Simulation summary

When SiH3(NiPr2) adsorbed on hydroxylated α-quartz SiO2(0001) with 9.7 geminal OH groups per nm² (coverage 0.70 × 10¹⁴ cm⁻², molecular state) is calculated with ωB97M-V//r²SCAN+rVV10 (remark: the same calculation in r2SCAN+rVV10 missed its lab check), the ΔE_ads (negative means binding) is -0.66 eV.